Computed values

According to RPBE, diffusion of Ga along the (10-11)[1-210] symmetric tilt GB in hcp Ru (remark: the same calculation in r2SCAN missed its lab check) has a Ga–V pair migration energy along [1-210] (Ru sites) of 1.77 eV and a Ga–V pair migration energy along [10-1-2] (Ru sites) of 2.40 eV.